compound  symmetry  functional  volume per atom [Å³ per atom]
tetragonal ZrZn2In  P4/mmm  r2SCAN  18
tetragonal LuMgPb  I4/mmm  r2SCAN  25
tetragonal MgAl2SnAs4  I-42m  HSEsol  25
orthorhombic Hf3Pd4Ge4  Immm  r2SCAN  17
monoclinic Ba2Cu2O3  C2/m  r2SCANh  21
tetragonal LaAuIn2  I4/mmm  r2SCAN  26
monoclinic SrMo5O8  P2_1/c  HSE06  12
monoclinic MgCr2S4 (magnesium thiochromite)  C2/m  r2SCAN  18
tetragonal Ta4FeGa  P4/mcc  r2SCAN  16
Pt2HgPo3  P-3m1  vdW-DF3-opt2  27
monoclinic Pa3Ru7P4  C2/m  r2SCAN  16
orthorhombic ScGaO3  Pna2_1  r2SCAN+rVV10  11